{"compound": "AlTi15O32", "space_group": "I-4m2", "method": "HSE06", "calculated bandgap [eV]": 0.50}
{"compound": "BeCo23O24", "space_group": "Cm", "method": "r2SCAN+U", "calculated bandgap [eV]": 2.27}